{"formula": "ilmenite-type MnGeO3", "sg": "R-3", "case": "+1% uniaxial strain along [0001]", "xc": "rigid-ion Morse (force field)", "energy relative to the unstrained cell [meV/atom]": 0.763, "uniaxial stress, positive in tension [GPa]": 2.313}
{"formula": "Cr6Cu2CN", "sg": "Fm-3m", "case": "+1.2% biaxial strain in the (111) plane", "xc": "CHGNet 0.3.0 (machine-learned potential)", "energy relative to the unstrained cell [meV/atom]": 2.268, "mean in-plane stress, positive in tension [GPa]": 2.412}
{"formula": "Pt2Ni2Ga3Al3", "sg": "Pm", "case": "+1.5% biaxial strain in the (001) plane", "xc": "SevenNet-l3i5 (machine-learned potential)", "energy relative to the unstrained cell [meV/atom]": 3.725, "mean in-plane stress, positive in tension [GPa]": 2.584}
{"formula": "HfTaNb4N6", "sg": "Pm", "case": "-2.4% uniaxial strain along [010]", "xc": "PET-OMAD-S (machine-learned potential)", "energy relative to the unstrained cell [meV/atom]": 7.751, "uniaxial stress, positive in tension [GPa]": -10.12}
{"formula": "Ge3Si7", "sg": "Cm", "case": "-2.4% uniaxial strain along [010], other dimensions held", "xc": "GFN1-xTB (tight binding)", "energy relative to the unstrained cell [meV/atom]": 6.289, "uniaxial stress, positive in tension [GPa]": -3.786}
{"formula": "Al3As2Sb", "sg": "P3m1", "case": "-0.5% biaxial strain in the (0001) plane", "xc": "SevenNet-0+D3(BJ) (machine-learned potential)", "energy relative to the unstrained cell [meV/atom]": 0.440, "mean in-plane stress, positive in tension [GPa]": -0.579}
{"formula": "WMo", "sg": "Cmmm", "case": "+2% biaxial strain in the (100) plane", "xc": "EAM (force field)", "energy relative to the unstrained cell [meV/atom]": 20.79, "mean in-plane stress, positive in tension [GPa]": 10.25}
{"formula": "MgCdCu4Si2Se8", "sg": "Pm", "case": "+1% biaxial strain in the (001) plane", "xc": "CHGNet 0.3.0 (machine-learned potential)", "energy relative to the unstrained cell [meV/atom]": 0.544, "mean in-plane stress, positive in tension [GPa]": 0.338}
{"formula": "ScZnAlO4", "sg": "R3m", "case": "-3% biaxial strain in the (0001) plane", "xc": "rigid-ion Morse (force field)", "energy relative to the unstrained cell [meV/atom]": 19.80, "mean in-plane stress, positive in tension [GPa]": -10.46}
{"formula": "PtPb4", "sg": "P4/nbm", "case": "-2.25% biaxial strain in the (100) plane", "xc": "EAM (force field)", "energy relative to the unstrained cell [meV/atom]": 2.402, "mean in-plane stress, positive in tension [GPa]": -0.553}
{"formula": "B1 AlN", "case": "-1.6% biaxial strain in the (111) plane", "xc": "r²SCAN", "energy relative to the unstrained cell [meV/atom]": 10.86, "mean in-plane stress, positive in tension [GPa]": -13.30}
{"formula": "TaNbN2", "sg": "C2/m", "case": "-2.4% uniaxial strain along [100]", "xc": "GGA-PBE", "remark": "doubtful", "energy relative to the unstrained cell [meV/atom]": 5.776}